DFT results

## In₂NOSc₆ (P4/mmm)
BLYP results
lowest q = 0 optical phonon frequency ν_opt (minus sign if imaginary): 101.6 cm⁻¹

## C₁₀H₈Cl₂F₂N₂Pt (P1̄), P = 1.5 GPa
r2SCAN+D3(BJ) results
lowest q = 0 optical phonon frequency ν_opt (minus sign if imaginary): 70.89 cm⁻¹

## CuNi₂PtRu₄ (P4mm)
PBEsol results
lowest q = 0 optical phonon frequency ν_opt (minus sign if imaginary): 73.78 cm⁻¹

## CuHf₆Mo (Pmmm)
PBEsol results
lowest q = 0 optical phonon frequency ν_opt (minus sign if imaginary): 68.07 cm⁻¹

## GdLa₆Se₈ (Fm3̄m)
r2SCAN results
lowest q = 0 optical phonon frequency ν_opt (minus sign if imaginary): 66.15 cm⁻¹

## CO2 (Pnma), at 3 GPa
r2SCAN+D3(BJ) results
lowest q = 0 optical phonon frequency ν_opt (minus sign if imaginary): 61.62 cm⁻¹

## Ga₂InRu₈Ti₂Zn₃ (I4/mmm)
PET-OMat-S (machine-learned potential) results
lowest q = 0 optical phonon frequency ν_opt (minus sign if imaginary): 44.39 cm⁻¹

## Nb₂Re₂S₇Te (Pm)
rVV10 results
lowest q = 0 optical phonon frequency ν_opt (minus sign if imaginary): 22.83 cm⁻¹

## HgPb₂SeTe₃Zn (Pmm2)
PET-OMat-S (machine-learned potential) results
lowest q = 0 optical phonon frequency ν_opt (minus sign if imaginary): 17.68 cm⁻¹

## Cu₂Ge₃SiSr₂ (Amm2)
PET-OMAD-S (machine-learned potential) results
lowest q = 0 optical phonon frequency ν_opt (minus sign if imaginary): 48.92 cm⁻¹

## AlAsGa₄Sb₄ (Imm2)
PET-OMat-S (machine-learned potential) results
lowest q = 0 optical phonon frequency ν_opt (minus sign if imaginary): 45.10 cm⁻¹

## Ni₇Zr (P6̄m2)
EAM (force field) results
lowest q = 0 optical phonon frequency ν_opt (minus sign if imaginary): 105.3 cm⁻¹